Simulation summary

When the (010) surface plane of ordered TiSi0.5Ge0.5 (C2/m) (d_slab = 3.7 Å) is calculated with DFT-PBE, the work function is 3.82 eV. When the (0001) surface plane of Cd3Sc (P6_3/mmc) (d_slab = 9.6 Å) is calculated with DFT (r2SCAN), the work function is 3.97 eV.